monoclinic ordered PtSSe₀.₅Te₀.₅ (P2/m) | HSE | density of states within about 0.4 eV of the Fermi level: 0.087 states/eV per atom
orthorhombic La₂TiRh₄Si₃ (lanthanum titanium rhodium silicide) (C222), silicon-site gallium (Ga_Si) (5-fold site), 1 in 9 | r²SCAN | density of states within about 0.4 eV of the Fermi level: 0.647 states/eV per atom
Ba2Ag3ZnAl4 (P-4m2), neutral Zn-on-Al antisite (site 3 of 3), 30-atom cell | r²SCAN | density of states within about 0.4 eV of the Fermi level: 0.501 states/eV per atom
tetragonal IrCu₂Al₉ intermetallic (P4/mmm), neutral iridium vacancy defect (Vac_Ir), 48-atom cell | r2SCAN-L | density of states within about 0.4 eV of the Fermi level: 0.347 states/eV per atom
Sr2Rh2GeSi (P4mm), Eu substituting for Sr (next to 4 Rh and 4 Si), 1 in 8 | GGA-PBEsol | density of states within about 0.4 eV of the Fermi level: 0.777 states/eV per atom | spin polarisation near the Fermi level: 32.02 % | net spin moment of the cell: 7.071 μB | largest spin moment on one atom: 6.797 μB
monoclinic ZrV₇C₄S₄ (C2/m), close pair | r²SCAN | density of states within about 0.4 eV of the Fermi level: 0.643 states/eV per atom | interaction energy of the pair (negative for attraction): -0.178 eV
rhombohedral AuBi₂As (gold bismuth arsenide) (R3m), arsenic-site lead (Pb_As), 1 in 7 | r²SCAN | density of states within about 0.4 eV of the Fermi level: 0.431 states/eV per atom
hexagonal Zr₄AlC₂Sb (P6̄m2), neutral aluminum antisite on the antimony site (Al_Sb), 32-atom cell | HISS | density of states within about 0.4 eV of the Fermi level: 0.289 states/eV per atom